First-principles data

The (111) face of LaMgZn₂ (#225) (terminated by Zn over La) was studied in r2SCAN meta-GGA, where its work function φ equals 3.85 eV.
The (201) surface of Mo2FeB2 (P4/mbm) (ending in B over Mo) was studied in r2SCAN meta-GGA, where its work function φ equals 4.77 eV.
Within r2SCAN meta-GGA, the (0001) face of Y₁₀Ge₃Sb₃ (#189) (terminated by Y₃Sb₃ over 2 Y) is found to have a work function φ of 3.49 eV.
Within r2SCAN meta-GGA, the (100) surface of CuGeSiP3 (Cm) (ending in GeP over CuP) is found to have a work function φ of 4.95 eV.
Within r2SCAN meta-GGA, the (0001) face of WFeP₈ (#163) (terminated by P over 3 P) is found to have a work function φ of 5.10 eV.
The (100) face of Co₂TiGe (#225) (terminated by 2 Co over TiGe) was studied in r2SCAN meta-GGA, where its work function φ equals 4.11 eV.
The (0001) face of TaRu₃ (#166) (terminated by 3 Ru over Ta) was studied in r2SCAN meta-GGA, where its work function φ equals 4.76 eV.
The (112̄0) face of Sr₃Ru(CN)₃ (#176) (terminated by N over Sr (out of SrC), N, C (out of SrC), Sr and C) was studied in r2SCAN meta-GGA, where its work function φ equals 2.61 eV.
Within r2SCAN meta-GGA, the (101̄) face of monoclinic LaPt₂Ge₂ (#14) (terminated by Pt over La (out of LaGe) and Ge) is found to have a work function φ of 3.12 eV.
The (111) face of VZn₃ (#123) (terminated by VZn₃ over VZn₃) was studied in r2SCAN meta-GGA, where its work function φ equals 4.32 eV.
Within r2SCAN meta-GGA, the (0001) surface of Li3In2 (R-3m) (ending in Li over Li and In) is found to have a work function φ of 2.88 eV.
Within r2SCAN meta-GGA, the (112̄1) face of Sc₃Ru₃GeP₂ (#189) (terminated by 2 P over 2 Sc) is found to have a work function φ of 4.11 eV.
The (110) face of Ba₃AlO (#221) (terminated by half a layer of Ba over BaAlO) was studied in r²SCAN+rVV10, where its work function φ equals 2.16 eV.
The (001) face of PrCuAl₃ (#107) (terminated by Pr over Al) was studied in r2SCAN meta-GGA, where its work function φ equals 2.87 eV.
Within r2SCAN meta-GGA, the (101) surface of Ti2Cu (I4/mmm) (ending in Cu over Ti) is found to have a work function φ of 4.16 eV.
The (112) face of Sr₅InGe₂ (#140) (terminated by half a layer of Sr over Sr) was studied in r2SCAN meta-GGA, where its work function φ equals 2.36 eV.
Within r2SCAN meta-GGA, the (010) face of SrMg₁₁Ag (#12) (terminated by half a layer of Mg over SrMgAg) is found to have a work function φ of 3.35 eV.
The (021) surface of Ti5B6 (Cmmm) (ending in Ti over Ti, Ti and B) was studied in r2SCAN meta-GGA, where its work function φ equals 3.38 eV.
The (001) face of scandium monogermanide (#63) (terminated by ScGe over ScGe) was studied in r2SCAN meta-GGA, where its work function φ equals 3.70 eV.
Within r2SCAN meta-GGA, the (001) face of Ni₇PtSi₈ (#2) (terminated by Ni₄Si₄ over Ni₃PtSi₄) is found to have a work function φ of 4.84 eV.
The (001) surface of Cu2Sb (P4/nmm) (ending in Sb over Cu) was studied in r2SCAN meta-GGA, where its work function φ equals 4.57 eV.
Within r2SCAN meta-GGA, the (100) face of C15 ZrCo₂ (#227) (terminated by 2 Co over Zr) is found to have a work function φ of 4.12 eV.
Within r2SCAN meta-GGA, the (100) surface of Hf2Ti2N3 (C2/m) (ending in half a plane of N over Hf) is found to have a work function φ of 5.00 eV.
The (100) surface of Ag2Te3S (Cc) (ending in Te2S over AgTe) was studied in r²SCAN+rVV10, where its work function φ equals 5.12 eV.
The (111) face of ScMg₂Ag (#216) (terminated by half a layer of Mg over Mg and Ag) was studied in r2SCAN meta-GGA, where its work function φ equals 3.14 eV.
Within r2SCAN meta-GGA, the (112̄0) face of PrMgPt (#189) (terminated by Mg over 2 Pr) is found to have a work function φ of 2.87 eV.
The (10-11) surface of WRu7 (P-6m2) (ending in 2 Ru over WRu) was studied in r2SCAN meta-GGA, where its work function φ equals 4.51 eV.
The (101) face of V₂Pd₃ (#139) (terminated by Pd over V) was studied in r2SCAN meta-GGA, where its work function φ equals 4.16 eV.
Within r2SCAN meta-GGA, the (010) face of HfTiN (#65) (terminated by half a layer of Hf over Ti₂N₂) is found to have a work function φ of 3.47 eV.
The (110) face of Li₂₃Sr₆ (#225) (terminated by 2 Li over 2 Sr) was studied in r2SCAN meta-GGA, where its work function φ equals 2.87 eV.
Within r2SCAN meta-GGA, the (110) face of B2 TiCo (#221) (terminated by TiCo over TiCo) is found to have a work function φ of 4.17 eV.
Within r²SCAN+rVV10, the (010) surface of Cu2ZnSnTe3Se (Cm) (ending in half a plane of CuTe over ZnSnTeSe) is found to have a work function φ of 4.95 eV.